First-principles data

Task: estimate the DFT (r2SCAN) result for MgTi3N4 (Cmmm, orthorhombic).
Answer: ε1 at 633 nm 1.0 and imaginary part of the dielectric function at 633 nm 2.8

Q: What does DFT (r2SCAN) give for Ta3Nb4Au (Pmmm, orthorhombic)?
A: The ε1 at 633 nm is -7.6 and the imaginary part of the dielectric function at 633 nm is 21.

Task: estimate the DFT (r2SCAN) result for LiYbPd2Sn4 (Amm2, orthorhombic).
Answer: ε1 at 633 nm -0.38 and imaginary part of the dielectric function at 633 nm 19

Q: What does DFT (r2SCAN) give for Ni2AuZn4 (I4/mmm, tetragonal)?
A: The ε1 at 633 nm is -8.8 and the imaginary part of the dielectric function at 633 nm is 15.

Task: estimate the DFT (r2SCAN) result for NdHg2 (P6/mmm, hexagonal).
Answer: ε1 at 633 nm -4.3 and imaginary part of the dielectric function at 633 nm 20

Task: estimate the DFT (r2SCAN) result for SrRuIrB2 (I-4m2, tetragonal).
Answer: ε1 at 633 nm 8.0 and imaginary part of the dielectric function at 633 nm 8.1

Task: estimate the DFT (r2SCAN) result for BaSrZn2In2 (P-3m1, trigonal).
Answer: ε1 at 633 nm -9.2 and imaginary part of the dielectric function at 633 nm 16

Task: estimate the DFT (r2SCAN) result for La2MgAg3Sn4 (P-4m2, tetragonal).
Answer: ε1 at 633 nm 0.52 and imaginary part of the dielectric function at 633 nm 21

Q: What does DFT (r2SCAN) give for Rb2PaTe3O12 (R-3m, rhombohedral)?
A: The ε1 at 633 nm is 3.2 and the imaginary part of the dielectric function at 633 nm is 0.27.

Task: estimate the DFT (r2SCAN) result for Li5Tl2 (R-3m, rhombohedral).
Answer: ε1 at 633 nm -8.2 and imaginary part of the dielectric function at 633 nm 7.3

Task: estimate the DFT (r2SCAN) result for Ca3Pt2Zn2As4 (P-3m1, trigonal).
Answer: ε1 at 633 nm 3.3 and imaginary part of the dielectric function at 633 nm 7.2

Q: What does DFT (r2SCAN) give for Mg5AgAu2In2 (P4/mbm, tetragonal)?
A: The ε1 at 633 nm is -27 and the imaginary part of the dielectric function at 633 nm is 12.

Q: What does DFT (r2SCAN) give for Sc2BiN (P4/nmm, tetragonal)?
A: The ε1 at 633 nm is 10 and the imaginary part of the dielectric function at 633 nm is 12.

Task: estimate the DFT (r2SCAN) result for Pd8GaTe2 (Immm).
Answer: ε1 at 633 nm -4.3 and imaginary part of the dielectric function at 633 nm 22

Task: estimate the DFT (r2SCAN) result for Sr2PtP3 (Fmmm, orthorhombic).
Answer: ε1 at 633 nm 8.2 and imaginary part of the dielectric function at 633 nm 13

Q: What does DFT (r2SCAN) give for Y2NiGa (P4/mmm, tetragonal)?
A: The ε1 at 633 nm is 0.97 and the imaginary part of the dielectric function at 633 nm is 18.